## tetragonal MnAuLi in I4mm, tetragonal, spin spiral, turn angle 120°
PBEsol results
density of states within about 0.4 eV of the Fermi level: 0.575 states/eV per atom
largest spin moment on one atom: 3.850 μB
energy relative to the parallel start: 62.77 meV per Mn atom

## Ag4Ga in I-42m
r2SCAN results
calculated band gap: 0.00 eV